Calculated properties

Formula & System & Functional & Remark & Stable charge with the Fermi level at the VBM of amorphous Hf0.5Zr0.5O2 [e] & Stable charge with the Fermi level at the CBM of amorphous Hf0.5Zr0.5O2 [e] \\
\hline
oxygen vacancy near the a-Hf0.5Zr0.5O2/a-SiO2 interface & 0.3 Å into the amorphous Hf0.5Zr0.5O2 from interface 1, at a site bonded to 1 Si + 1 Zr & HISS & one site in one model; shallow levels aren't counted; a lower structure may be missing & 2 & 0.00 \\